Crystal	Symmetry	Functional	Remark	Heat of formation [eV/atom]
Cs2I4Mg	P2_1/m	DFT (PBEsol)	-	-1.53
Ge2IrNiSi2	R-3m	r2SCAN meta-GGA	-	-0.24
Ba3Cl2O5Tb2	I4/mmm	r2SCAN meta-GGA	doubtful: it includes the strain energy of another functional's geometry	-3.32
Ag5SbSn	P4/mmm	optPBE-vdW	-	0.08
S2Se4TaW2	P3m1	r²SCAN+D3(BJ)	-	-0.83
BiF6Tl	R-3	RPA@r²SCAN	-	-2.10
CuF6Tc	R-3	PET-MAD-S 1.6 (machine-learned potential)	-	-2.00
Ag3Ba2Sn4Zn	P-4m2	optB88-vdW	doubtful: it includes the strain energy of another functional's geometry	-0.42
Cu4Se5Si2Te	Cm	PET-MAD-S 1.6 (machine-learned potential)	-	-0.32
GeSeTe	P3m1	optB88-vdW	-	-0.06
CrO6RuTl	P312	r2SCAN meta-GGA	-	-1.33
CNaO5Pu	P6_3/mmc	MACE-MPA-0 (machine-learned potential)	-	-2.33
InAl3AsSb3	Amm2	DFT-LDA	-	-0.19
CaF6Se	C2/m	PET-MAD-S 1.6 (machine-learned potential)	-	-2.60
BaIrSnO6	P312	DFT (PBEsol)	-	-1.59
Al4Cr3Mn4Mo4W	P-43m	SevenNet-l3i5 (machine-learned potential)	-	-0.08
Ca3Hg2AsP3	Cm	WC	doubtful: it includes the strain energy of another functional's geometry	-0.73
WZn12	Im-3	HSE06 hybrid DFT	doubtful: it includes the strain energy of another functional's geometry	0.17
Ga2SSe2	Immm	WC	-	-0.45
CdPbSe2	P3m1	DFT (PBEsol)	-	-0.40
Al3Hf3NiPt2	P-62m	DFT (PBEsol)	-	-0.90
Pt5Ta	P-62m	PET-OMAD-S (machine-learned potential)	-	-0.50
FeP2Rb5	P6_3/mmc	DFT (PBE)	-	-0.09
InSbTe2	Imma	DFT (PBEsol)	-	-0.16